| Compound | Symmetry | Functional | Result | measured |
|---|---|---|---|---|
| rock salt caesium bromide | Fm3̄m | PBEsol | shear modulus (Hill average) 5.75 GPa; Young's modulus (Hill average) 14.97 GPa; elastic constant C11 30.14 GPa; elastic constant C12 3.88 GPa; elastic constant C44 3.05 GPa; highest zone-centre vibration of the computed cell 75.78 cm⁻¹ | CsBr (Pm-3m): Young's modulus 22.4 GPa (polycrystal, 293 K, Hill average computed from single-crystal elastic constants); CsBr (cubic, Pm-3m): shear modulus 8.8 GPa (293 K, polycrystal average from single-crystal data) |
| InAl₂P₂Sb | I4̄m2 | HSE06 | calculated smallest direct gap 1.581 eV | - |